Simulation summary

Crystal & System & Method & Remark & Number of contacts from film O to electrode W, normalized by interface area [per nm²] & min. contact length (film O to electrode W) [angstrom] & ⟨d⟩ of O(film)–W(electrode) contacts [angstrom] & Number of contacts from film F to electrode W, normalized by interface area [per nm²] & min. contact length (film F to electrode W) [angstrom] & ⟨d⟩ of F(film)–W(electrode) contacts [angstrom] \\
\hline
ferroelectric Pca2_1 Hf0.5Zr0.5O2(001) film sandwiched between W(110) electrodes under short-circuit conditions & 8 cation planes thick, ordered alloy, bcc W strained to fit the film, abrupt single-domain model, polarization counted from cubic fluorite, with 1/2 O removed and 1/2 F added for each outermost cation at its top interface, polarized toward the top interface, at the interface that the polarization points toward & r2SCAN+rVV10 & not checked against measurements & 3.8 & 2.04 & 2.09 & 3.8 & 2.20 & 2.42 \\